Calculated properties

| formula | space group | case | method | remark | result |
|---|---|---|---|---|---|
| Bi₃TaO₇ | Cmcm | (101) surface plane | r²SCAN | perhaps lowered by a distortion | specific surface energy 0.5 J/m² |
| Cs2PdI2Cl4 | I4/mmm | - | r2SCAN+rVV10 | - | crystal density 4.43 g/cm^3; signed distance to the hull of all other phases (positive above) -27 meV/atom; cohesive energy E_c 2.94 eV per atom |
| Sr₃LaGa₂Ir₂As₂O₆ | P4mm | - | r²SCAN | - | crystal density 7.86 g/cm^3; signed distance to the hull of all other phases (positive above) 108 meV/atom; cohesive energy E_c 5.34 eV per atom; electronic DOS g(E_F) 0.20 per eV per atom |
| ScNb₃O₆ | P6̄2m | - | HSE06, of the electrons alone, at long wavelengths | - | linear birefringence 1.183; index of refraction (n) 2.950 |
| (NF₃)₂·HF | C2 | - | BSE on r2SCAN | - | linear dichroism at the N 1s absorption edge 22.18 Mb; BSE depth of the lowest-energy N K-edge XAS peak below the CBM 9.0 eV |
| Sc₅MoTcC₇ | Amm2 | - | r²SCAN | - | ΔE_f -0.6 eV per atom |
| W2Si3O12 | Cccm | - | GGA-PBEsol | - | crystal density 5.02 g/cm^3; signed distance to the hull of all other phases (positive above) 48 meV/atom |
| ScCu₃Al₂ | P6₃/mmc | - | r²SCAN | - | crystal density 5.53 g/cm^3; signed distance to the hull of all other phases (positive above) 36 meV/atom; cohesive energy E_c 4.18 eV per atom; electronic DOS g(E_F) 0.26 per eV per atom |